Calculated properties

Y/V co-substituted Pca2₁ Hf0.5Zr0.5O2 (Y on 9.38% of cation sites, V on 9.38% of cation sites), stress-free, one quasi-random Hf13Zr13Y3V3O64 cell
functional: r2SCAN+rVV10
remark: the polar phase is strongly distorted
mean BEC of Y: 4.05 e
mean BEC of Hf: 5.32 e
mean BEC of Zr: 5.38 e
mean BEC of V: 5.46 e
mean BEC of O: -2.62 e

monoclinic P21/c HfO2 co-doped with Y (3.12%) and V (3.12%) on the cation sublattice, stress-free, one quasi-random Hf30YVO64 cell
functional: r2SCAN+rVV10
mean BEC of Y: 3.97 e
mean BEC of Hf: 5.16 e
mean BEC of V: 5.37 e
mean BEC of O: -2.57 e